First-principles data

Crystal; Space group; Method; Result
Na2InGaO4; P2/m; r2SCAN; "average Bader volume of Na 7.8 Å³; average Bader volume of In 11.5 Å³; average Bader volume of Ga 7.6 Å³; average Bader volume of O 14.0 Å³"
Sc₄RhIr; No. 15; r2SCAN; "density of states at the Fermi level with spin-orbit coupling 0.91 per eV per atom; cohesive energy per atom with spin-orbit coupling (SOC) 5.36 eV atom⁻¹"
Y₄NiPt₃; No. 6; r2SCAN; "average Bader volume of Y 15.6 Å³; average Bader volume of Ni 22.8 Å³; average Bader volume of Pt 29.3 Å³"
Cs2SrU3S8; R3m; r2SCAN+rVV10; hole eff. mass (ab plane) 4.7 m0
ordered MnTe₀.₇₅Se₀.₂₅; No. 187; r2SCAN; "shear modulus 23.8 GPa; Young's modulus (Y) 62.8 GPa; Poisson's ratio σ 0.32; density 6.08 g/cm3; K 57.3 GPa; universal anisotropy index (5G_V/GR + KV/KR − 6) 0.16"
Mg₂Pd₆Cu; No. 136; r2SCAN; "width of the hyperbolic region 0.00 eV; avg. Im ε_inter for λ from 800 to 2500 nm 44"
Ti₅MoBi₂; No. 139; r2SCAN; avg. Im ε_inter for λ from 800 to 2500 nm 32
Rb₂PtAs₂; No. 63; r2SCAN+rVV10; "electron density-of-states effective mass 3.1 m0; CB effective density of states at 300 K 1.4e+20 cm^-3; energy separation between the two lowest conduction bands 0.00 eV; effective mass of holes 0.67 m0; hole DOS mass mdh 5.8 m0; 300 K effective density of valence-band states NV 3.5e+20 cm^-3"